First-principles data

With r²SCAN, we obtain for Y6C2OS3 (C2/m, #12) a shear modulus of 78.1 GPa, a Young's modulus of 191 GPa, a Poisson's ratio of 0.22, a theoretical density of 5.04 g/cm^3, a bulk modulus under hydrostatic loading of 114 GPa and an elastic anisotropy (universal index) of 0.21.
With r²SCAN, we obtain for IrPt3Sn4 (P2/m) a shear modulus of 52.4 GPa, a Young's modulus of 141 GPa, a Poisson's ratio of 0.34, a theoretical density of 13 g/cm^3, a bulk modulus under hydrostatic loading of 150 GPa and an elastic anisotropy (universal index) of 1.5.
With r²SCAN, we obtain for ZnPd2Mo (P4/mmm, #123) a shear modulus of 93.9 GPa, a Young's modulus of 243 GPa, a Poisson's ratio of 0.29, a theoretical density of 10.8 g/cm^3, a bulk modulus under hydrostatic loading of 197 GPa and an elastic anisotropy (universal index) of 0.61.
With r²SCAN, we obtain for perovskite barium hafnium sulfide a shear modulus of 31.9 GPa, a Young's modulus of 80.2 GPa, a Poisson's ratio of 0.26, a theoretical density of 5.59 g/cm^3, a bulk modulus under hydrostatic loading of 53.8 GPa and an elastic anisotropy (universal index) of 0.93.
Calculations on EuIBr (Pnma, #62) with r2SCAN+rVV10 yield a shear modulus of 16.6 GPa, a Young's modulus of 42.9 GPa, a Poisson's ratio of 0.29, a theoretical density of 6.22 g/cm^3, a bulk modulus under hydrostatic loading of 34.8 GPa and an elastic anisotropy (universal index) of 0.68.
Calculations on TlBr (Cmcm) with r2SCAN+rVV10 yield a shear modulus of 8.4 GPa, a Young's modulus of 22.4 GPa, a Poisson's ratio of 0.33, a theoretical density of 7.22 g/cm^3, a bulk modulus under hydrostatic loading of 22.3 GPa and an elastic anisotropy (universal index) of 3.2. Measurements on TlBr (Pm-3m) find a shear modulus of 8.9 GPa, a Young's modulus of 23 GPa, a Poisson's ratio of 0.32, a density of 7.5 g/cm³ (298 K) and a bulk modulus of 22.5 GPa (single crystal, 293 K, from single-crystal elastic constants).
With r2SCAN+rVV10, we obtain for In2ZnSeS3 (P1, #1) a shear modulus of 20.8 GPa, a Young's modulus of 53.4 GPa, a Poisson's ratio of 0.28, a theoretical density of 4.56 g/cm^3, a bulk modulus under hydrostatic loading of 40.8 GPa and an elastic anisotropy (universal index) of 1.5.
With r2SCAN+rVV10, we obtain for AlY3Se2 (Immm, #71) a shear modulus of 44.7 GPa, a Young's modulus of 111 GPa, a Poisson's ratio of 0.24, a theoretical density of 5.03 g/cm^3, a bulk modulus under hydrostatic loading of 71.1 GPa and an elastic anisotropy (universal index) of 1.3.
With r²SCAN, we obtain for CuScSi (Pnma, #62) a shear modulus of 68.4 GPa, a Young's modulus of 173 GPa, a Poisson's ratio of 0.26, a theoretical density of 4.87 g/cm^3, a bulk modulus under hydrostatic loading of 121 GPa and an elastic anisotropy (universal index) of 0.54. Measurements on CuScSi (Pnma) find a density of 4.81 g/cm³ (TiNiSi type, X-ray density, X-ray diffraction).
Calculations on C28H18N4O8Zn2 (P-1, #2) with r2SCAN+rVV10 yield a shear modulus of 6.3 GPa, a Young's modulus of 17.2 GPa, a Poisson's ratio of 0.36, a theoretical density of 1.84 g/cm^3, a bulk modulus under hydrostatic loading of 13.6 GPa and an elastic anisotropy (universal index) of 12.
With r²SCAN, we obtain for Fe3Zn5 (Cmmm) a shear modulus of 55.2 GPa, a Young's modulus of 144 GPa, a Poisson's ratio of 0.31, a theoretical density of 8.01 g/cm^3, a bulk modulus under hydrostatic loading of 126 GPa and an elastic anisotropy (universal index) of 2.5.
Calculations on Ta6Ba3Si4O26 (P-62m, #189) with r²SCAN yield a shear modulus of 82.5 GPa, a Young's modulus of 199 GPa, a Poisson's ratio of 0.20, a theoretical density of 6.15 g/cm^3, a bulk modulus under hydrostatic loading of 110 GPa and an elastic anisotropy (universal index) of 0.34.
Calculations on TiMn2Ge (Fm-3m, #225) with r²SCAN yield a shear modulus of 53.1 GPa, a Young's modulus of 134 GPa, a Poisson's ratio of 0.26, a theoretical density of 6.83 g/cm^3, a bulk modulus under hydrostatic loading of 95.0 GPa and an elastic anisotropy (universal index) of 2.2.
Calculations on Ti3Cu4Si4 (Immm) with r²SCAN yield a shear modulus of 85.9 GPa, a Young's modulus of 217 GPa, a Poisson's ratio of 0.27, a theoretical density of 5.69 g/cm^3, a bulk modulus under hydrostatic loading of 155 GPa and an elastic anisotropy (universal index) of 0.17.
With r²SCAN, we obtain for InCa3Na3P4 (P63mc, #186) a shear modulus of 17.7 GPa, a Young's modulus of 46.4 GPa, a Poisson's ratio of 0.31, a theoretical density of 2.64 g/cm^3, a bulk modulus under hydrostatic loading of 40.9 GPa and an elastic anisotropy (universal index) of 0.65. As measured, InCa3Na3P4 (phase not stated) has a density of 2.62 g/cm³ (200 K, hexagonal, X-ray density).
With r2SCAN+U, we obtain for Ag2MnFe2P3O12 (C2/c, #15) a shear modulus of 48.2 GPa, a Young's modulus of 129 GPa, a Poisson's ratio of 0.33, a theoretical density of 4.88 g/cm^3, a bulk modulus under hydrostatic loading of 127 GPa and an elastic anisotropy (universal index) of 0.33.